formula	symmetry	system	theory	remark	static permittivity	measured
AgCNS	R3m	-	DFT (r2SCAN)	-	6.3	-
Ba₂PtO₄	#55	-	DFT-PBEsol	doubtful	14.7	-
ScGe₂TaO₆	#38	-	DFT-PBEsol	-	25.3	-
SrMg2H6	P4/mmm	at 4 GPa	DFT (r2SCAN)	-	8.6	-
Rb₂TeCl₄I₂	#87	at the lattice parameters of Cs₂TeCl₄I₂	DFT-PBEsol	-	8.7	-
Ag2InAlSeS3	P1	-	DFT (r2SCAN)	-	8.9	-
CsK4CuO2Se	P4/mmm	-	DFT (r2SCAN)	-	8.1	-
Sc₄In₃N₇	#160	uniaxial [0001] strain of -1.5%	DFT-PBEsol	-	42.4	-
Na₂TaBiO₆	#146	-	DFT (r2SCAN)	-	50.6	-
ilmenite-type ZnTiO₃	-	+2.4% isotropic strain within the (0001) plane	r2SCAN+D3(BJ)-ATM	-	28.4	unstrained ZnTiO3 (ilmenite, R-3): static permittivity 21 (ceramic, microwave, about 10 GHz)
tetragonal CaWO₄	-	uniaxial [001] strain of -1%	DFT (r2SCAN)	-	10.4	unstrained CaWO4 (I41/a): static permittivity 10 (ceramic, microwave frequency)
K₃AuS₂	#167	-	DFT-PBEsol	-	6.8	-